DFT results

MgTe (Pm-3n, no. 223); an optimally tuned hybrid (PBE-based); tuned share of exact exchange at short range 43.2 %; spread of the Wannier function that it's tuned on 2.95 Å²
Ag5K3F16 (P422, no. 89); an optimally tuned hybrid (PBE-based); tuned share of exact exchange at short range 38.7 %; spread of the Wannier function that it's tuned on 0.89 Å²
Te2SO7 (Pmn21); an optimally tuned hybrid (PBE-based); tuned share of exact exchange at short range 23.8 %; spread of the Wannier function that it's tuned on 0.93 Å²
Mg2Cd3S5 (Imm2); an optimally tuned hybrid (PBE-based); tuned share of exact exchange at short range 32.0 %; spread of the Wannier function that it's tuned on 2.53 Å²
Tl2Hg3Te4 (C2/c); an optimally tuned hybrid (PBE-based); tuned share of exact exchange at short range 24.5 %; spread of the Wannier function that it's tuned on 4.40 Å²
tetragonal scheelite BiVO4 (I41/a); an optimally tuned hybrid (PBE-based); tuned share of exact exchange at short range 18.0 %; spread of the Wannier function that it's tuned on 1.07 Å²
AlGeSe (P-3m1, no. 164); an optimally tuned hybrid (PBE-based); tuned share of exact exchange at short range 24.9 %; spread of the Wannier function that it's tuned on 2.28 Å²
GaPO4 (I41, no. 80); an optimally tuned hybrid (PBE-based); tuned share of exact exchange at short range 35.1 %; spread of the Wannier function that it's tuned on 0.85 Å²
LaAlO3 (C2/c); an optimally tuned hybrid (PBE-based); tuned share of exact exchange at short range 29.6 %; spread of the Wannier function that it's tuned on 1.07 Å²
WTeO6 (Imma, no. 74); an optimally tuned hybrid (PBE-based); tuned share of exact exchange at short range 25.4 %; spread of the Wannier function that it's tuned on 0.85 Å²
SrI2Br4 (I41/a, no. 88); an optimally tuned hybrid (PBE-based); tuned share of exact exchange at short range 46.5 %; spread of the Wannier function that it's tuned on 2.10 Å²
chalcopyrite GaCuSe2 (I-42d, no. 122); an optimally tuned hybrid (PBE-based); tuned share of exact exchange at short range 25.8 %; spread of the Wannier function that it's tuned on 4.00 Å²